Calculated properties

gas-phase reaction TiCp2Cl2 → TiCpCl2 + Cp
functional: PBE0-D3(BJ)
remark: not checked against measurements
BDE at 298 K: 222.1 kJ/mol
reaction entropy at 298 K and 1 bar: 230 J/(mol K)

gas-phase reaction Co(acac)(C4H6) → Co(acac) + butadiene, C4H6: butadiene, acac: acetylacetonato
functional: ωB97M-V//PBE0-D3(BJ)
remark: not checked against measurements; unsure, as CCSD(T) disagrees; spin-contaminated; a ground state's spin is unsure
BDE at 298 K: 187.9 kJ/mol
Δ$_r$G (298 K, 1 bar): 132 kJ/mol
Δ$_r$G (500 K, 1 bar): 93 kJ/mol
Δ$_r$G (700 K, 1 bar): 55 kJ/mol

gas-phase reaction Ir(hfac)(cod) → Ir(cod) + hfac, cod: 1,5-cyclooctadiene, hfac: hexafluoroacetylacetonato
functional: ωB97M(2)//PBE0-D3(BJ)
remark: not checked against measurements
BDE at 298 K: 544.6 kJ/mol

the gas-phase reaction Pt(CO)3(PEt3) → Pt(CO)2(PEt3) + CO
functional: PBE0-D3(BJ)
remark: not checked against measurements
BDE at 298 K: 81.4 kJ/mol
reaction entropy at 298 K and 1 bar: 168 J/(mol K)

the gas-phase reaction SiMe3(GeH3) → SiMe3 + GeH3
functional: ωB97M-V//PBE0-D3(BJ)
BDE at 298 K: 316.5 kJ/mol
Δ$_r$G (298 K, 1 bar): 268 kJ/mol
Δ$_r$G (500 K, 1 bar): 234 kJ/mol
Δ$_r$G (700 K, 1 bar): 201 kJ/mol

gas-phase reaction SiCl3(NSi2H6) → SiCl3 + NSi2H6, NSi2H6: disilylamido
functional: ωB97M-V//PBE0-D3(BJ)
remark: not checked against measurements
BDE at 298 K: 488.7 kJ/mol
Δ$_r$G (298 K, 1 bar): 428 kJ/mol
Δ$_r$G (500 K, 1 bar): 387 kJ/mol
Δ$_r$G (700 K, 1 bar): 347 kJ/mol

gas-phase reaction SnCl3(hfac) → SnCl3 + hfac, hfac: hexafluoroacetylacetonato
functional: CCSD(T)//PBE0-D3(BJ)
remark: not checked against measurements
BDE at 298 K: 298.4 kJ/mol

gas-phase reaction WF6(OH2) → WF6 + H2O
functional: CCSD(T)//PBE0-D3(BJ)
remark: a ligand is only loosely held
BDE at 298 K: 3.1 kJ/mol

the gas-phase reaction Ru(EtCp)(dmpd) → Ru(EtCp) + dmpd, dmpd: 2,4-dimethylpentadienyl
functional: ωB97M-V//PBE0-D3(BJ)
remark: not checked against measurements; unsure, as CCSD(T) disagrees
BDE at 298 K: 505.6 kJ/mol
Δ$_r$G (298 K, 1 bar): 436 kJ/mol
Δ$_r$G (500 K, 1 bar): 388 kJ/mol
Δ$_r$G (700 K, 1 bar): 341 kJ/mol

gas-phase reaction GeF2Cl2 → GeFCl2 + F
functional: ωB97M(2)//PBE0-D3(BJ)
BDE at 298 K: 509.4 kJ/mol

gas-phase reaction GeMe3Et → GeMe3 + Et
functional: ωB97M-V//PBE0-D3(BJ)
BDE at 298 K: 319.6 kJ/mol
Δ$_r$G (298 K, 1 bar): 264 kJ/mol
Δ$_r$G (500 K, 1 bar): 226 kJ/mol
Δ$_r$G (700 K, 1 bar): 188 kJ/mol

the gas-phase reaction Sr(NH2)2 → Sr(NH2) + NH2
functional: ωB97M(2)//PBE0-D3(BJ)
remark: not checked against measurements
BDE at 298 K: 297.9 kJ/mol